Simulation summary

PET-OMAD-S (machine-learned potential) predicts that the (100) face of In₅P₃Sb₂ in Imm2 (t_film = 4.3 Å) has a surface energy of 0.46 J/m2.

When ZrO2 (tetragonal, P42/nmc) is measured, the mean surface energy is 0.9 J/m² (powder, nanostructure, surface enthalpy, nanocrystalline, area from XRD crystallite size, oxide melt solution calorimetry). PBEsol gives the (100) face of zirconia in P4₂/nmc (t_film = 14.3 Å) a surface energy of 1.23 J/m2.

PBEsol gives the (101̄0) face of BaTaS₃ in P6₃/mmc (t_film = 17.6 Å) a surface energy of 0.29 J/m2.

PET-OMat-S (machine-learned potential) predicts that the (001) surface of orthorhombic ZnSb in Pbca (4.0 Å film) has a surface energy of 0.29 J/m2.

PBE predicts that the (110) face of chalcopyrite copper gallium sulfide (t_film = 7.6 Å) has a surface energy of 0.42 J/m2.

r2SCAN gives the (112̄0) face of AlTaCSi in R3m (t_film = 9.1 Å) a surface energy of 1.92 J/m2.

PET-OMat-S (machine-learned potential) predicts that the (010) face of GeSi₄C in Imm2 (t_film = 7.3 Å) has a surface energy of 1.30 J/m2.

PBEsol gives the (112̄0) face of CdZnSe₂ in R3m (t_film = 8.3 Å) a surface energy of 0.32 J/m2.

LDA predicts that the (0001) surface of WRu3 in P63/mmc (4.3 Å film) (remark: doubtful: it includes the strain energy of another functional's geometry) has a surface energy of 3.09 J/m2.

PET-MAD-S 1.6 (machine-learned potential) gives the (100) surface of CsLaCdN2 in Cmc21 (5.6 Å film) a surface energy of 0.82 J/m2.

LAK predicts that the (001) face of Sc₂AlN₃ in C2/m (t_film = 17.7 Å) (remark: doubtful: it includes the strain energy of another functional's geometry) has a surface energy of 2.10 J/m2.

PET-MAD-S 1.6 (machine-learned potential) predicts that the (100) face of WMoSi₄ in C2/m (t_film = 8.1 Å) has a surface energy of 2.44 J/m2.